First-principles data

With DFT-HSE06, we obtain for Lu₄O₅F₂ (space group No. 166) a formation energy of -3.77 eV per atom. Calculations on La2NiOsO6 (space group P21/c) with DFT-PBE yield a formation energy of -2.12 eV per atom. Calculations on HgMoF₃ (space group No. 221) with DFT-PBE yield a formation energy of -1.50 eV per atom. Calculations on GaCr₄S₈ (space group No. 216) with DFT-PBE yield a formation energy of -0.70 eV per atom. Calculations on Cs₂IrCl₆ (cesium hexachloroiridate(IV)) (space group No. 139) with DFT-r2SCAN yield a formation energy of -1.49 eV per atom. Calculations on chalcopyrite zinc silicon nitride with DFT-r2SCAN yield a formation energy of -0.96 eV per atom. Calculations on Cs₃IrO₅ (space group No. 140) with DFT-r2SCAN yield a formation energy of -1.10 eV per atom. Calculations on Hg₃Te₂Br₂ (space group No. 199) with r2SCAN+D4 yield a formation energy of -0.42 eV per atom. With DFT-r2SCAN, we obtain for Pd6Ge2P (space group P-62m) a formation energy of -0.52 eV per atom. With DFT-r2SCAN, we obtain for V₂FeBe₃ (space group No. 194) (ISPIN = 1) a formation energy of -0.12 eV per atom. Calculations on Re3O8 (space group P2/m) (no spin) with DFT-PBE yield a formation energy of -1.55 eV per atom. Calculations on RbMgAu₄ (space group No. 65) with DFT-r2SCAN yield a formation energy of -0.35 eV per atom.